Calculations on Mn₄FePtNi₄ [P4mm] with PBEsol+SOC yield a net magnetization of 2.0 μB/atom.
With r2SCAN, we obtain for Ti₄CrAlN₂ [P6̄m2] a net magnetization of 0.4 μB/atom.
With LDA, we obtain for Fe₂TeS₆ [P4₂/mnm] (at a pressure of 10 GPa) a net magnetization of 0.3 μB/atom.
Calculations on ScU₃Cu₈Si₈ [I4mm] with BEEF-vdW yield a net magnetization of 0.3 μB/atom.
Calculations on Co5Ag3 [Pmm2] with PBEsol yield a net magnetization of 1.0 μB/atom.
With TPSSh, we obtain for MgMnSe₂ [P4̄m2] (at a pressure of 3 GPa) a net magnetization of 1.2 μB/atom.
Calculations on Pd₂Co₃Pt₂Ni [I4̄m2] (+1.5% (100) biaxial strain) with r²SCAN+rVV10 yield a net magnetization of 1.1 μB/atom.
Calculations on URuGa [P6̄2m] (under uniaxial strain of +2.25% in the [0001] direction) with AM05 yield a net magnetization of 0.5 μB/atom.